Calculated properties

Compound, Symmetry, Case, Theory, Remark, Result
Al3Ni2, "P-3m1, #164", "D513 structure, in tension along [0001], other stresses relaxed", r2SCAN, -, volume change (at 15% tensile strain) 8.5 %; volume change (at 17.5% tensile strain) 9.8 %; volume change (at 20% tensile strain) 11.3 %; volume change (at 22.5% tensile strain) 12.7 %; volume change (at 25% tensile strain) 14.0 %
an O vacancy near the interface of amorphous Al2O3 on monolayer WSe2, -, "5.5 Å into the amorphous Al2O3 from interface 2, at a site bonded to 3 Al, Fermi level at the VBM of monolayer WSe2, against O2 molecules", HISS, one site in one model; includes a wider rearrangement of the stack; an unsure charge correction; a lower structure may be missing; not checked against measurements, formation energy (charge +2) 3.11 eV
monoclinic HfO2(-111) bearing 2.3 terminal OH and 2.3 bridging OH per nm² (hydroxylated), -, "reaction OH* + H2O2 → OOH* + H2O (surface group's replacement), 1.31 nm² cell", HSE06-D3(BJ)//r2SCAN+rVV10, not checked against measurements; includes a rearrangement of the surface; the reference surface relaxed to a lower form; the surface rearranged as it relaxed, adsorption energy before reaction (negative if bound) -1.52 eV
fluorinated m-ZrO2 (001) bearing 7.5 bridge-bonded F per nm², -, "recoil ejection of ZrF2 from the surface, kick along the outward normal to the group ZrF2 as a whole with ligands that it shared with its neighbours, which has 4 Zr-O and 2 F-Zr bonds to the surface and whose Zr lies 1.14 Å below the highest atom, 1.07 nm² cell at 0 K, one trajectory after a recoil of 13.88 eV, the departing fragment being the kicked atoms with any ligands that hung on them, less any that have broken away", r2SCAN molecular dynamics, -, magnetic moment within the departing fragment's atomic spheres (at 134.03 fs) 0.00 μB; magnetic moment within the departing fragment's atomic spheres (at 167.03 fs) 0.00 μB; magnetic moment within the departing fragment's atomic spheres (at 203.03 fs) 0.00 μB; magnetic moment within the departing fragment's atomic spheres (at 242.03 fs) 0.00 μB
4H-SiC, -, "missing carbon atom adjacent to vanadium replacing silicon, in its lowest form at each charge", HSE06, the spin is unsure; not checked against measurements, transition level above the valence band top at a hydrostatic volume change of +1.5% (0/-1) 1.766 eV; transition level above the valence band top at -2% biaxial strain in the (001) plane (0/-1) 1.845 eV; transition level above the valence band top at +2% biaxial strain in the (001) plane (0/-1) 1.531 eV; transition level above the valence band top at -1% strain under uniaxial stress along [100] in the most favourable orientation (0/-1) 1.786 eV; transition level above the valence band top at +1% strain under uniaxial stress along [100] in the most favourable orientation (0/-1) 1.734 eV
amorphous Ga-Zn oxide (Ga:Zn = 1:1), -, "Zn atom (bonded to 4 O at 1.88 to 2.13 Å), defect-free, quenched sample 5", r2SCAN, such values missed their lab check; a learned potential made the glass, quadrupole coupling C_Q of ⁶⁷Zn 30.8 MHz; field-gradient asymmetry η 0.72
amorphous In-Ga-Zn-O (In:Ga:Zn = 1:4:1), -, "O atom (bonded to 1 In and 2 Ga; 2.88 Å from the defect) at an O vacancy (charge +2; the missing O was bonded to 1 In, 1 Ga and 1 Zn; nearest metals Ga at 2.0 Å, Zn at 2.3 Å, In at 2.8 Å, Ga at 3.1 Å and Zn at 3.1 Å)", LAK on r2SCAN geometries, such values missed their lab check; a learned potential made the glass; includes a lasting rearrangement of the glass, quadrupole coupling C_Q of ¹⁷O 5.28 MHz
CH3NCH2 adsorbed on the Si-terminated NbSi2(10-12) surface pre-covered by 5.9 N nm⁻², -, 1.53 nm² cell, rev-vdW-DF2, the surface itself rearranges; the layer rearranges into a lower form than its reference, net Bader charge on the adsorbate -1.33 e; work function change on adsorption -0.37 eV; highest harmonic wavenumber of the adsorbate 3005 cm-1
the reaction Ru(dmbd)(CO)3* + O* → Ru(CH3C(CH)C(CH2)CH3)(CO)3* + OH* on Ru(10-15) precovered with 5.9 O per nm², -, "1.69 nm² cell, dmbd: 2,3-dimethylbutadiene", harmonic transition-state theory on optB88-vdW//rev-vdW-DF2, "the same calculation in rev-vdW-DF2 missed its lab check on clean surfaces' barriers; the layer rearranges into a higher form than its reference, and a lower one may exist; the search may have missed a lower arrangement of the layer; only an estimate, as no saddle converged; may be too fast, as any rise to the separated fragments isn't counted", "log10 of the forward rate constant in s⁻¹ (200 °C, per site at unit coverages) -5.9; log10 of the forward rate constant in s⁻¹ (300 °C, per site at unit coverages) -2.5; log10 of the forward rate constant in s⁻¹ (400 °C, per site at unit coverages) 0.0"
zinc-blende GaSb, -, "interstitial gold atom (Au_{i}), with the pure elements as reservoirs", r2SCAN+rVV10 with HSE06 band edges, an unsure finite-size correction; a lower state may be missing; not checked against measurements, formation energy with Fermi level in mid gap 1.77 eV; most stable charge with Fermi level in mid gap 1 e
the aqueous cleavage of the Sc-O bond of ScCl2(H2O)-OSc(OH)2(H2O) (a cluster model of Sc2O3) by acid hydrolysis with H3O⁺, -, "3 further explicit waters, etchant at 1 mol/L, hydrolysis", ωB97M-V/SMD//B3LYP-D4, "this method missed its lab check; includes the metal's uptake of water; the metal may hold too few waters; forms with a further bridge, which can be much lower, were left out", "Gibbs energy of the reactant complex relative to the separated reactants (25 °C) -145.9 kJ/mol; Gibbs energy of the transition state relative to the separated reactants (Sc-O breaks, 25 °C) -86.6 kJ/mol; Gibbs energy of the product complex relative to the separated reactants (25 °C) -102.8 kJ/mol"
amorphous GeSe, -, "one H2 molecule, at one cell's bottleneck, in a ring of 9 Ge and 4 Se atoms, centred 1.87 Å from the nearest atom of the undisturbed glass, closest contact H to Se 2.27 Å, at the transition state", r2SCAN+rVV10, a learned potential made the glass, Bader charge of the molecule -0.07 e; bond length in the molecule 0.758 Å; largest displacement of an atom of the glass 0.80 Å; strain energy of the glass 0.33 eV
(10-14) facet of CoCl2, -, "ligand transfer Cl* + CF3COOH → CF3COO* + HCl, which hands CF3COO to a top Co atom (originally bonded to 5 Cl), 1.49 nm² cell", ωB97M-V//r2SCAN+rVV10, r2SCAN+rVV10 missed its lab check on barriers; a lower path may exist, "activation barrier (from the adsorbed state) 0.93 eV; transition-state energy (relative to the separated reactants) 0.08 eV; reverse barrier (from the adsorbed products) 0.17 eV; overall barrier (largest rise from any state to a later one, desorption included) 1.19 eV"
gas-phase abstraction reaction of H atoms with Sn(CH3)4 to give Sn(CH2)(CH3)3 and H2, -, -, transition-state theory with Eckart tunneling on r2SCAN-D4//ωB97X-D3(BJ), -, "log10 of the rate constant in cm³ molecule⁻¹ s⁻¹ (100 °C, high-pressure limit) -11.4; log10 of the rate constant in cm³ molecule⁻¹ s⁻¹ (200 °C, high-pressure limit) -11.1; log10 of the rate constant in cm³ molecule⁻¹ s⁻¹ (300 °C, high-pressure limit) -10.9; log10 of the rate constant in cm³ molecule⁻¹ s⁻¹ (400 °C, high-pressure limit) -10.7"
COOH* dissociation to CO2* + H* at the (100) surface of iridium, -, -, rev-vdW-DF2, this method missed its lab check, activation barrier from the adsorbed reactant 1.07 eV
carbon interstitial (C_i) in the vicinity of the SiO2–4H-SiC(11-20) interface, -, "0.7 Å into the amorphous SiO2 from interface 2, bonded to 1 C + 1 O at charge +2, bonded to 1 O + 2 Si at charge -2", HSE06, one site in one model; one charge is only metastable; includes a wider rearrangement of the stack; the defect moves or rebonds away from this site; its depth differs with its charge; this method missed its lab check, transition level above valence band of 4H-SiC (-1/-2) 4.68 eV; transition level below conduction band of 4H-SiC (-1/-2) -1.55 eV; transition level above valence band of amorphous SiO2 (-1/-2) 6.80 eV; transition level below conduction band of amorphous SiO2 (-1/-2) 0.67 eV
gaseous Pt(CH3)Cp(OH)2, -, -, ωB97X-D3(BJ), -, dipole moment 4.71 D
"Hf(OH)3-NHHf(OH)3 + H3PO4 reaction in water (Hf–N cleavage, cluster model of an oxidized Hf nitride surface)", -, "3 further explicit waters, etchant at 1 mol/L, a path on which the metal first binds the new group", ωB97M-V/SMD//B3LYP-D4, "this method missed its lab check; includes the metal's uptake of water; the metal may hold too few waters; forms with a further bridge, which can be much lower, were left out", electronic energy of the reactant complex relative to the separated reactants -264.9 kJ/mol; electronic energy of the first transition state relative to the separated reactants (Hf-O forms) -246.8 kJ/mol; electronic energy of the first intermediate relative to the separated reactants (with the bond whole and a new group other than water on the metal) -306.8 kJ/mol; electronic energy of the second transition state relative to the separated reactants (Hf-O forms) -292.1 kJ/mol; electronic energy of the second intermediate relative to the separated reactants (with the bond whole and a new group other than water on the metal) -325.3 kJ/mol
protonolysis reaction TaBr5 + HN(CH3)2 → Ta(N(CH3)2)Br4 + HBr in the gas phase, -, -, PW6B95-D3(BJ)//ωB97X-D3(BJ), the same calculation in ωB97M-V missed its lab check on transition metals' reaction enthalpies, reaction enthalpy at 298 K 4.1 kJ/mol
a 4-layer stack of GaSe in AbbA BaaB AccA CaaC stacking, -, "sites lettered from the bottom, anions in capitals", LDA, not checked against measurements, spacing between the facing atomic planes of layers 1 and 2 (from the bottom) 3.143 Å; spacing between the facing atomic planes of layers 2 and 3 (from the bottom) 3.094 Å; spacing between the facing atomic planes of layers 3 and 4 (from the bottom) 3.142 Å
"aqueous Si(OSiH3)2(OCH3)-OSiH3 + H3PO4 reaction (Si–O cleavage, SiO2 cluster model)", -, "3 further explicit waters, etchant at 1 mol/L, associative path", PBE0-D3(BJ)/SMD//B3LYP-D4, this method missed its lab check, "Gibbs energy of the reactant complex relative to the separated reactants (25 °C) 20.9 kJ/mol; Gibbs energy of the first transition state relative to the separated reactants (Si-O forms, 25 °C) 59.6 kJ/mol; Gibbs energy of the first intermediate relative to the separated reactants (adduct, 25 °C) 51.3 kJ/mol; Gibbs energy of the second transition state relative to the separated reactants (H transfer, 25 °C) 73.4 kJ/mol; Gibbs energy of the second intermediate relative to the separated reactants (adduct, 25 °C) 70.0 kJ/mol; Gibbs energy of the third intermediate relative to the separated reactants (adduct, 25 °C) 74.7 kJ/mol"
"SrTiO3 (perovskite, 8 f.u. cell, 1 Na in place of Sr, 1 Ta in place of Ti)", -, "one quasi-random cell, stress-free, space group Cm, pseudocubic axes a ≤ b ≤ c", PBEsol, not checked against measurements, lattice constant a 3.892 Å; lattice constant b 3.904 Å; lattice constant c 3.904 Å; volume per formula unit 59.30 Å³; mean bond angle at the anions that join octahedra 169.0 degrees; largest deviation of a cell angle from 90° 0.1 degrees
Ge(001)-(2×1) surface terminated with hydrogen except at the reaction site, -, "band of the symmetric B-H stretch of BH2 bonded to two Ge (one mode per cell) at the reacting site after the step B2H6(g) → BH3* + BH3(g) (at the two atoms of one dimer (bare Ge and bare Ge)), 2.6 nm² cell", r2SCAN+rVV10, the product may have lower forms, harmonic wavenumber 2520 cm-1; anharmonic wavenumber (Morse estimate) 2417 cm-1; harmonic wavenumber with D in place of H 1817 cm-1
saddle point of the gas-phase MoI4 + (CH3)2NNH2 → Mo(CH3N(CH3)NH)I3 + HI protolysis step, -, triplet path, ωB97X-D3(BJ), -, H-I distance (forming bond) 2.11 Å; H-I Mayer bond order (forming bond) 0.51
a (100) superlattice of anatase TiO2 and HfO2, -, "2 and 1 cation planes in turn, stress-free, space group C2/m, the ideal anatase cell's axes", LDA, not checked against measurements; functionals give different space groups, lattice constant a 3.812 Å; lattice constant b 3.826 Å; lattice constant c 9.817 Å; volume per formula unit 35.80 Å³; largest deviation of a cell angle from 90° 0.5 degrees
F migration along a Σ3 [1-10](112) symmetric tilt boundary of bcc-Mo, -, -, PBEsol, the same calculation in r2SCAN missed its lab check, migration barrier of the interstitial F (along [1-10]) 0.84 eV; migration barrier of the interstitial F (along [11-1]) 0.95 eV
cubic Sc2O3, -, "missing scandium atom (VSc), on the Sc site with 6 O neighbours at a mean 2.12 Å, net spin 0 μB at charge +1 and 1 μB at charge 0", HSE06 + one-dimensional multiphonon theory, "the spin is unsure; may be a broken-symmetry spin state; near or past the s-wave limit, so it only shows fast capture; such values missed their lab check badly, and real capture can be far faster", direct multiphonon capture cross-section at 300 K (hole capture at charge 0) 1.7e-14 cm²; direct multiphonon capture cross-section at 150 K (hole capture at charge 0) 2.5e-14 cm²; direct multiphonon capture cross-section at 450 K (hole capture at charge 0) 1.3e-14 cm²; direct multiphonon capture coefficient at 300 K (hole capture at charge 0) 7.5e-08 cm³/s; activation energy of the capture cross-section near 300 K (hole capture at charge 0) -0.02 eV
reactant complex of the gas-phase protolysis TaH2Cp2I + HI → TaHCp2I2 + H2, -, singlet, ωB97X-D3(BJ), -, entropy at 298 K and 1 bar relative to the separated reactants -123.1 J/(mol K); I-H distance (additional bond between the two reactants) 2.46 Å; I-H Mayer bond order (additional bond between the two reactants) 0.12; total Hirshfeld charge on the first reactant's atoms 0.09 e
amorphous phase of TiSi2O6, -, "reaction Si-O + NH3 → Si-NH2 + H-O of one molecule with one Si-O bond, at one 1.63 Å bond picked as typical, with the attacked Si bonded to 4 O, and the leaving O to 2 Si at an angle of 126° to the bond", PBE0-D3(BJ) on r2SCAN+rVV10 geometries, not checked against measurements; a learned potential made the glass; other bonds change too; the search is unsure in glasses with a metal; counted from a lower form of the glass, energy of the molecule beside the bond before it reacts (relative to the free gas and the empty glass) -0.61 eV
"Si(GeH3)(OH)2-GeH3 + H2O in water, first intermediate of Si-Ge bond hydrolysis (cluster model of SiGe)", -, "3 further explicit waters, in pure water, associative path; at this point: adduct", ωB97M-V/SMD//B3LYP-D4, -, Si-Ge Wiberg bond order (bond to the leaving group) 0.88; intrinsic atomic orbital charge on the leaving Ge 0.14 e
InP, "F-43m, #216", "substitutional Ga on the P site at the In-core 90° Shockley partial, Burgers vector 1/6⟨112⟩, line along ⟨110⟩, glide plane (111), core structure: glide set, with the double-period reconstruction, one defect per 16.7 Å of line", HSE06 on r2SCAN geometries, not checked against measurements, "most stable charge state (at the core, Fermi level 64% of the way up the gap) 2 e; most stable charge state (in the bulk, Fermi level 64% of the way up the gap) -1 e; transition level above the bulk valence band (+1/0, in the bulk) 0.52 eV; transition level above the bulk valence band (0/-1, in the bulk) 0.77 eV; transition level above the bulk valence band (-1/-2, in the bulk) 1.09 eV"
RuSi, "Pm-3m, #221", "freestanding 1.44 nm (110) film, 7 atomic layers, 300 K, current along [1-10]", r2SCAN, not checked against measurements, ballistic conductance per width 8.65 G₀/nm; ballistic conductance per cross-sectional area 0.465 ×10¹⁵ S/m²; ratio to the bulk's ballistic conductance per area 1.08; ratio to the bulk's conductivity (at the same constant relaxation time) 0.786